DFT results

PBEsol predicts that the (10$\bar{1}$1) Pt$_3$Au$_2$ surface in #166 (9.7 Å thin film) has a workfunction of 5.51 eV.
r2SCAN predicts that the (101) Ca$_3$W$_2$N$_6$ surface in #139 (3.8 Å thin film) has a nearest-neighbor distance averaged over all atoms of 2.010 Å, a vertical distance between the film's topmost and bottommost nuclei of 3.437 Å and a minimum distance between any two atoms of 1.808 Å.
r2SCAN+SOC predicts that the (110) surface of TiW4 in I4/m (10.0 Å film) has an electronic density of states near the Fermi level (within about 0.2 eV) of 0.837 states/eV per atom.
N12 predicts that Sr substituting for Ca in Ca2Nb2O7 in Fd-3m (1 in 8) has a computed maximum gap around the Fermi energy of 1.382 eV and a computed energy gap between occupied and unoccupied states of 1.382 eV. Experimentally, undoped Ca2Nb2O7 (phase not stated) has a band gap of 4.3 eV (powder).
LDA gives a neutral Te vacancy (site 1 of 2) in La8SnSb3Te4 in R-3m (32-atom cell, from the pure elements) (remark: doubtful: it includes the strain energy of another functional's geometry) a ΔE$_f$ of 4.41 eV.
rev-vdW-DF2 predicts that a Bi-on-S substitution (BiS) (site 7 of 8) in NbW$_3$S$_8$ in #6 (on 1 of 32 sublattice sites) has an electronic density of states near the Fermi level (within about 0.4 eV) of 0.274 states/eV per atom.
r2SCAN gives Ru$_2$Co$_3$Ni$_2$ in #8 an electronic density of states near the Fermi level (within about 0.2 eV) of 0.947 states/eV per atom, a spin polarisation near the Fermi level of -30.92 % and a largest atomic spin magnetic moment of 2.087 μB.
r2SCAN predicts that Ga substituting for V in NbVO5 in Pnma (1 in 4) (remark: doubtful: the moment doesn't fit the electron count, so bands are partly filled on this k-mesh) has a net spin magnetic moment per cell of 1.5 μB and a largest atomic spin magnetic moment of 0.312 μB.
PBEsol predicts that the (100) CaMgIn surface in #129 (17.8 Å thin film) has a workfunction of 3.32 eV.
AM05 predicts that Hf3Zr3B3N2 in Cm has a computed energy gap of 0.00 eV.
r2SCAN predicts that the (100) TaRh$_2$Al surface in #139 (6.1 Å thin film) has an electronic density of states near the Fermi level (within about 0.2 eV) of 0.833 states/eV per atom.
HSE06 predicts that the (100) CaPtGe surface in #44 (6.5 Å thin film) has an electronic density of states near the Fermi level (within about 0.2 eV) of 0.337 states/eV per atom.
PBEsol predicts that the neutral Ba vacancy (VBa) in BaMgLa$_2$O$_5$ in #71 (45-atom host supercell) has a net spin magnetic moment per cell of 2 μB and a largest atomic spin magnetic moment of 0.108 μB.
HISS predicts that Mg$_3$ZrAu$_2$ in #26 has an electronic density of states near the Fermi level (within about 0.4 eV) of 0.404 states/eV per atom.
HSE06 predicts that Ga4PAs2Sb in I-4 has a harmonic mean of the directional hole effective masses of 0.143 m₀.
PBEsol predicts that Al substituting for Ni in Mg2Ni3B in R-3m (1 in 12) has an energy of substitution of 0.07 eV.
HSEsol predicts that TiSn2 in Fddd has an electronic density of states near the Fermi level (within about 0.4 eV) of 0.477 states/eV per atom.
r2SCAN+rVV10 predicts that Co$_3$PtNi$_2$ in #12 has a net magnetization of 1.25 Bohr magnetons per atom.
r2SCAN gives a Si-on-P substitution (SiP) in Ba$_4$Au$_2$AsP in #10 (on 1 of 4 sublattice sites) a net spin magnetic moment per cell of 1 μB and a largest atomic spin magnetic moment of 0.579 μB.
PBEsol gives the neutral Ni self-interstitial (Ni$_\text{i}$) in Pt$_3$NiAl$_5$ in #156 (36-atom supercell, elemental reference states) a ΔE$_f$ of -1.25 eV.
PBEsol gives a Zn-on-Ga substitution (ZnGa) (12-fold site) in LaRhGa$_5$ in #123 (on 1 of 20 sublattice sites) an electronic density of states near the Fermi level (within about 0.4 eV) of 0.338 states/eV per atom.
r2SCAN gives the (11$\bar{2}$0) La$_6$RhCo$_2$ surface in #162 (7.0 Å thin film) a workfunction of 2.56 eV.
rMS-RPBEl gives neutral Ga on the Ge site (GaGe) in CaRh$_3$GaGe in #187 (36-atom supercell, elemental reference states) (remark: doubtful: it includes the strain energy of another functional's geometry) a ΔE$_f$ of 0.33 eV.
HISS+SOC predicts that rhombohedral calcium uranate (remark: doubtful) has an electron band mass of 4.23 m₀.